{"compound": "cubic AgIn2", "space_group": "Fm-3m, #225", "method": "DFT-PBEsol", "lowest optical phonon at the zone centre (negative if imaginary) [cm⁻¹]": 106.4}